DFT results

Crystal, Space group, System, Theory, Remark, Result
F2GaH4Sc, I4/mmm, -, HSE06, -, theoretical smallest direct gap 3.904 eV
Al2Mg6Sr, P4/mmm, -, N12-SX, doubtful, density of states within about 0.2 eV of the Fermi level 0.307 states/eV per atom
HfSe8Ti3, C2/m, at 1.5 GPa, r²SCAN, -, longest distance from Se to its first shell of neighbours 2.670 Å; change in volume -2.348 %
GaAsAl4N2P4, Cm, -, LDA, -, mean electron mass 0.40 m_e